First-principles data

Crystal; Space group; Case; Method; Result; expt.
Y3Si2C2; Imma; no spin; PBE; "volumetric mass density 4.46 g cm⁻³; E_coh 5.96 eV per atom; Fermi-level density of states 0.39 per eV per atom"; -
CsPH2; #11; gap: G0W0, wavelength: 589, thickness: 500; an independent-particle absorption spectrum (r2SCAN, shifted to G0W0's gap); "calculated absorption onset relative to the band gap 0.05 eV; spread of the absorption onset energy E_onset between polarisations 0.30 eV; linear absorption coefficient at a wavelength of 589 nm 0.00 per μm; theoretical maximum solar cell efficiency for a film 500 nm thick 0.0 %; n(589 nm) 1.70; 589 nm birefringence 0.084"; -
Ni2NaKO4; #63; -; r2SCAN+U; "maximum on-site magnetic moment 1.01 μB; saturation magnetic polarisation Js 0.00 T; lowest energy among non-FM spin configurations, referenced to FM -5 meV per magnetic atom"; -
BiCaLi; #62; -; r2SCAN+rVV10; "volumetric mass density 5.53 g cm⁻³; E_coh 3.10 eV per atom"; -
CsZnAs; P63/mmc; -; r2SCAN+rVV10; volume per atom 30.0 Å³/atom; -
Ta2Si; #140; spin-restricted; PBE; calculated energy gap 0.00 eV; Ta2Si (I4/mcm): band gap 0 eV (metallic, no gap)
YLiTe2; #62; -; r2SCAN; heat of formation -1.52 eV per atom; -
Th2La2Ba2O9; #12; -; r2SCAN; "volumetric mass density 7.35 g cm⁻³; decomposition energy ΔEd (compound minus competing phases) 92 meV per atom; E_coh 6.85 eV per atom"; -
Ni4YP2; #136; -; PBEsol+DMFT at 600 K with a fixed double counting, paramagnetic; "DMFT bandgap Eg in the PM phase 0.0 eV; DMFT quasiparticle mass enhancement m*/mb 1.4; coefficient of the T-linear electronic heat capacity per formula unit in DMFT 13.7 mJ/(mol K²); largest equal-time local moment along one axis in DMFT 1.01 μB; maximum persistent local moment μ_loc (one Cartesian component, paramagnetic DMFT) 0.1 μB"; -
ZnRbSb; #194; -; r2SCAN+rVV10; "volumetric mass density 4.59 g cm⁻³; decomposition energy ΔEd (compound minus competing phases) -98 meV per atom; E_coh 2.26 eV per atom"; -
ThTl6I10; #12; -; HSE06; calculated energy gap 2.96 eV; -
MgP2N4; Pc; -; r2SCAN; magnetic moment per atom 0.00 μ_B/atom; -